BiSbTe3 (space group R3m), 2D slab, 3 layers by PBE+D3 -> conduction-band effective mass 0.09 m_0